{"formula": "trigonal PtCoGe", "sg": "P3m1", "xc": "HSE12s", "total magnetic moment per atom [μB per atom]": 0.59}
{"formula": "tetragonal Sc5CoNi4", "sg": "P4/mmm", "case": "(110) surface, 6.6 Å slab", "xc": "HISS", "total magnetic moment per atom [μB per atom]": 0.03}